Within r²SCAN+rVV10, a surface N atom (bonded to 3 Ga, and to S of the adsorbate; 0.1 Å above the adsorbate-free surface's top heavy atom) beside reacted SF6 (split into F3S (on N), F (on N) and 2 × F (on Ga)) on clean GaN(10-10) surface (1.01 nm⁻² coverage) (remark: other products may be lower) is found to have a smallest bonded N–Ga distance of 1.95 Å, a longest N-Ga bond distance of 2.00 Å and a d(N–S_ads) of 1.84 Å.